crystal	symmetry	system	functional	remark	specific Sharvin conductance, (111) plane [×10¹⁵ S/m²]
TaNi₂Te₂	Pnma	relaxed using the r2SCAN functional, b the shortest axis and c the longest	r2SCAN	without dispersion, so weakly bound layers or chains may lie too far apart	0.404